Calculated properties

crystal  symmetry  system  method  remark  result  lab value
orthorhombic Y6CoBi2  Imm2, orthorhombic  -  r²SCAN+rVV10  -  bulk elastic modulus 59 GPa  -
Zr4RuPd  P4/mmm  (102) surface  r2SCAN  -  specific surface energy 1.83 J/m^2  -
cubic perovskite BaMoO3  Pm-3m  (211) surface  r2SCAN  -  specific surface energy 1.37 J/m^2  -
rhombohedral ordered In1.5Al0.5O3  R-3, rhombohedral  -  r2SCAN  -  ρ 6.57 g cm⁻³; E_compound − E_competing phases 25 meV atom⁻¹; cohesive energy (E_coh) 4.96 eV atom⁻¹  -
cubic Na3AsSe3  P2_13, cubic  (210) facet  r2SCAN  -  specific surface energy 0.32 J/m^2  -
cubic ordered In0.875Ga0.125P  F-43m, cubic  -  a fit to the RPA's screening (on r²SCAN's bands)  -  screening wave vector 1.20 Å⁻¹  -
trigonal YHf2N3  P-3m1, trigonal  single titanium impurity atom  r2SCAN  -  solution energy of Ti on the Hf site -1.29 eV; E_sol(Ti_Hf) at the solubility limit 0.37 eV; misfit volume of substitutional titanium on the hafnium sublattice -3.4 Å3  -
CsSb4O6I  P6/mmm  -  r²SCAN+rVV10  -  magnetic moment per atom 0.00 μB per atom  -
monoclinic Cu2ZnSnSe2S2  C2, monoclinic  -  r2SCAN  -  cell volume per atom 21.4 A^3/atom  -
LaPdSn  P63/mmc  -  r2SCAN  -  bulk elastic modulus 70 GPa  -
tetragonal USbAs  P4/nmm, tetragonal  (111) facet  r²SCAN+rVV10  -  specific surface energy 0.96 J/m^2  -
Hg7Cd24PdTe32  Cmm2  -  r²SCAN+rVV10  the magnetic order is undecided  magnetic moment per atom 0.03 μB per atom  -
Chevrel-phase YbMo6S8  -  -  r2SCAN  the magnetic order is undecided  largest atomic magnetic moment 0.36 μB; μ_0M_s 0.02 T; modulus of the electron spin polarization P(EF) 42 %; E(lowest non-FM order) − E(FM) 2 meV per magnetic atom  ordered moment = 1.7 μB (Chevrel phase, for Yb, on Yb3+ ions only, about half of the Yb, Mössbauer spectroscopy)
NaLi2CrO4  I-42m  -  r²SCAN+U  -  ρ 2.83 g cm⁻³; E_compound − E_competing phases -1 meV atom⁻¹  -
Sc6Ni5Ru  Cmmm  (132) surface, no spin  r2SCAN  -  E_vac − EF 3.76 eV  -
hexagonal ScHf5  P-62m, hexagonal  He at an interstitial site (He_i)  r2SCAN  -  single-atom helium binding energy in the host -2.56 eV; effective volume of one added helium atom 7.4 Å3; Δμ_tot of the cell upon incorporation of a single He atom 0.00 μB  -
monoclinic Gd5Te7  C2/m, monoclinic  -  r2SCAN  -  bulk elastic modulus 34 GPa  -
rhombohedral Na2Pt3In  R-3m, rhombohedral  -  r2SCAN  -  magnetic moment per atom 0.00 μB per atom  -
WIr7  Fm-3m  -  r2SCAN  -  magnetic moment per atom 0.00 μB per atom  -
cubic YZr3Ir2  Fd-3m, cubic  -  r2SCAN  -  ρ 9.59 g cm⁻³; E_compound − E_competing phases 178 meV atom⁻¹; cohesive energy (E_coh) 6.52 eV atom⁻¹; DOS at the Fermi level 1.05 per eV per atom  -
Sn16SeS31  R3m  -  r²SCANh  -  calculated band gap Eg 2.06 eV  -
trigonal ordered Hf0.5Zr1.5N  P-3m1, trigonal  single tellurium impurity atom  r2SCAN  -  dissolution energy of tellurium 0.64 eV; solution energy of Te at the solubility limit 2.61 eV; volume change per Te solute atom 7.7 Å3  -
tetragonal ZrCd7Zn8Sn16Sb32  P-4, tetragonal  -  r²SCAN+rVV10  the magnetic order is undecided  magnetic moment per atom 0.00 μB per atom  -
orthorhombic MgNb2O6 (magnesium niobate)  Pbcn, orthorhombic  (211) facet  r2SCAN  -  specific surface energy 1.10 J/m^2  -